First-principles data

| Compound | Symmetry | System | Method | Closest yttrium–nitrogen distance, charge state -1 [Å] | Displacement of Y from the lattice site in charge state -1 [Å] |
|---|---|---|---|---|---|
| orthorhombic silicon carbodiimide nitride | Aea2 | Y substitutional on Si (Y(Si)) | DD-RSH-CAM | 2.17 | 0.55 |